Simulation summary

Task: estimate the rVV10 result for tin substituting for hafnium in HfZr2S6 (space group R-3, No. 148) (1 in 4).
Answer: theoretical max. energy gap near EF 0.462 eV and theoretical gap between the highest occupied and lowest unoccupied levels 0.462 eV